Calculated properties

crystal & symmetry & case & theory & remark & result & experiment \\
\hline
KNaTaNbO$_{6}$ & Pmmm & - & MACE-MPA-0 (machine-learned potential) & - & atomic volume 13 Å³ per atom & - \\
GaAlAs2 & P1 & neutral Ga vacancy (site 2 of 3), 24-atom cell, from the pure elements & DFT-LDA & doubtful & formation energy E$_{f}$ 3.3 eV & - \\
BiSbTe$_{3}$ & P2$_{1}$/m & isolated sheet, 1 layer thick & PBE+D3(BJ) & - & ionization energy 5.1 eV & - \\
hexagonal LaCl$_{3}$ & - & (0001) surface plane, 10.8 Å slab & PET-OMat-S (machine-learned potential) & - & specific surface energy 0.3 J m-2 & - \\
Al2In2P2AsSb & Pmm2 & - & PET-OMat-S (machine-learned potential) & - & formation energy from the elements -0.3 eV per atom & - \\
zinc-blende CdTe & F-43m & (110) surface, 9.4 Å film & DFT (PBE) & - & specific surface energy 0.2 J m-2 & - \\
Ca$_{2}$Si$_{3}$C & R32 & - & PBEsol+D3(BJ) & - & DOS within ~0.4 eV of E$_{F}$ 0.298 states/eV per atom & - \\
LuNi$_{4}$P$_{2}$ & P4$_{2}$/mnm & (001) surface plane, 5.3 Å slab & DFT (PBEsol) & - & specific surface energy 2.2 J m-2 & - \\
6H-ZnS & - & (10$\bar{1}$0) surface plane, 7.8 Å slab & HSE06@PBE & - & calculated band gap 2.0 eV & bulk ZnS (6H, P63mc): band gap 3.84 eV \\
Ti2GeSi3 & C2 & Hf substituting for Ti (next to 3 Ge and 7 Si), 1 in 12 & optB88-vdW & doubtful: it includes the strain energy of another functional's geometry & ΔE$_{sub}$ 0.0 eV & - \\
KAlMo$_{2}$O$_{8}$ & P$\bar{3}$m1 & (10$\bar{1}$0) surface plane, 4.9 Å slab & HSE06@PBE & - & electron affinity (EA) 5.5 eV & - \\
Pt$_{5}$Rh$_{3}$ & I4/mmm & - & DFT (PBE) & - & incompressibility 252 GPa & - \\
Co$_{2}$PBr & P$\bar{6}$m2 & (11$\bar{2}$0) surface plane, 4.9 Å slab & DFT (PBEsol) & - & work function Φ 4.7 eV & - \\
InGaSSe & R3m & sheet, 1 layer & DFT-LDA & doubtful & electron affinity (EA) 4.7 eV & - \\
ZrBe$_{5}$ & R32 & - & PW91 & - & atomic volume 12 Å³ per atom & - \\
beta-MoB$_{2}$ & R$\bar{3}$m & (11$\bar{2}$0) surface plane, 7.5 Å slab & DFT-LDA & doubtful: it includes the strain energy of another functional's geometry & specific surface energy 3.6 J m-2 & - \\
NbWMo$_{2}$Se$_{8}$ & Pmm2 & Va$_\text{Mo}^{0}$ center (site 1 of 2), 24-atom supercell, elemental reference states & r2SCAN+D3(BJ) & - & formation energy E$_{f}$ 5.6 eV & - \\
Ge7Si3 & R3m & neutral Ge vacancy (site 3 of 7), 30-atom cell, Ge-rich & AM05 & doubtful & formation energy E$_{f}$ 2.4 eV & - \\
TiPtSTe$_{3}$ & Pm & Se$_\text{Te}$ center (site 2 of 3), 1 out of 12 & DFT-LDA & doubtful: it includes the strain energy of another functional's geometry & ΔE$_{sub}$ -0.1 eV & - \\
TaNbCN & P3m1 & P$_\text{C}$ center, 25% P doping & DFT (PBEsol) & - & DOS within ~0.4 eV of E$_{F}$ 0.388 states/eV per atom & - \\
SnGeSi$_{2}$O$_{8}$ & P1 & - & DFT (PBEsol) & - & atomic volume 15 Å³ per atom & - \\
TiWGe2Si2 & F222 & (110) surface, 8.2 Å film & DFT (PBEsol) & - & mean nearest-neighbour distance 2.525 Å; film thickness measured between the outermost atomic centers 7.850 Å; closest atom–atom distance 2.477 Å & - \\
Fe$_{9}$In$_{2}$GeC$_{3}$ & P$\bar{3}$m1 & - & DFT (PBE) & - & net spin moment 0.8 μB/atom & - \\
CsCl-type YCu & - & - & CHGNet 0.3.0 (machine-learned potential) & - & atomic volume 21 Å³ per atom & - \\